{"compound": "clean (-111) face of HfO2 in the monoclinic phase", "system": "O atom (in ClOS; bonded to S, and to Hf of the surface) of reacted SOCl2 (split into ClOS (on Hf and O) and Cl (on Hf)), surface concentration Γ = 0.76 nm⁻²", "method": "HSE06 ΔSCF on r2SCAN+rVV10 geometries", "remark": "not checked against measurements; other products may be lower", "chemical shift ΔEb of the oxygen 1s binding energy relative to oxygen bonded to sulfur in SOCl2 vapour [eV]": -1.16}